Computed values

1. tetragonal ZnLuAlS4 (I-4, No. 82): PET-OMAD-S+D3(BJ) (machine-learned potential) minimum optical phonon frequency ω_min at the Γ point (imaginary modes negative) 78.60 cm⁻¹
2. cubic Cu3IrZn8 (Pm-3m, No. 221): PET-OMat-S (machine-learned potential) minimum optical phonon frequency ω_min at the Γ point (imaginary modes negative) 49.55 cm⁻¹
3. monoclinic Ta3RhCo4Ir4 (P2/m, No. 10): PET-OMat-S (machine-learned potential) minimum optical phonon frequency ω_min at the Γ point (imaginary modes negative) 88.05 cm⁻¹
4. cubic NaBaHgSb (F-43m, No. 216): DFT-LDA minimum optical phonon frequency ω_min at the Γ point (imaginary modes negative) 61.47 cm⁻¹